Calculated properties

crystal	system	theory	remark	result
a-InGaZnO (In:Ga:Zn = 3:2:1)	O atom (bonded to 3 In; 3.04 Å from the defect) at an O vacancy holding one H (charge -1; as H on metal; the missing O was bonded to 2 In, 1 Ga and 1 Zn; nearest metals Ga at 2.1 Å, In at 2.1 Å, Zn at 2.5 Å, In at 2.5 Å and In at 3.6 Å)	LAK on r²SCAN geometries	such values missed their lab check; a learned potential made the glass; metals trap two of the electrons, and in HSE06 such forms are almost never as stable as charge +1; includes a lasting rearrangement of the glass	quadrupole coupling C_Q of ¹⁷O 3.50 MHz
Ga₂O₃ in the amorphous phase	O atom (bonded to 4 Ga; to 3 Ga without the defect; 2.64 Å from the defect) at an O vacancy (charge +2; the missing O was bonded to 3 Ga; nearest metals Ga at 1.9 Å, Ga at 1.9 Å, Ga at 2.0 Å, Ga at 3.1 Å and Ga at 3.2 Å)	r2SCAN meta-GGA	such values missed their lab check; a learned potential made the glass	quadrupole coupling C_Q of ¹⁷O 4.80 MHz; field-gradient asymmetry η 0.18
a-InGaO (In:Ga = 2:1)	O atom (bonded to 2 In and 1 Ga; to 3 In and 1 Ga without the defect; 3.02 Å from the defect) at an O vacancy holding one H (charge -1; as H on metal; the missing O was bonded to 2 In and 1 Ga; nearest metals In at 1.6 Å, Ga at 1.8 Å, In at 2.2 Å, In at 3.5 Å and In at 3.5 Å)	HSE06 on r²SCAN geometries	such values missed their lab check; a learned potential made the glass; it may ionize in a larger cell; metals trap two of the electrons, and in HSE06 such forms are almost never as stable as charge +1	quadrupole coupling C_Q of ¹⁷O 3.71 MHz
a-InGaZnO (In:Ga:Zn = 2:1:1)	O atom (bonded to 2 Ga and 1 Zn; 3.43 Å from the defect) at interstitial H (charge +1; as a hydroxyl; nearest metals Ga at 2.4 Å, Ga at 2.6 Å, Ga at 2.8 Å, In at 3.1 Å and Zn at 3.1 Å)	LAK on r²SCAN geometries	such values missed their lab check; a learned potential made the glass	quadrupole coupling C_Q of ¹⁷O -4.47 MHz